DFT results

r2SCAN+rVV10 run on silicon dangling bond backed by one germanium, one oxygen and one silicon atom near the interface of HfO2/SiO2 on Si0.75Ge0.25(001) strained to the silicon lattice, 0.6 Å into the Si0.75Ge0.25 from interface 1, the upper (001) face of Si0.75Ge0.25 against SiO2, total charge 0, reaction: Si-H + NH3 → Si-NH2 + H2 (remark: one path at one site in one model; an end point may not be fully relaxed; not checked against measurements) finished: ΔE_IS relative to a lone neutral passivated DB and NH3 gas = -2.13 eV, E_TS − [E(neutral passivated site) + E(NH3, gas)] = 1.52 eV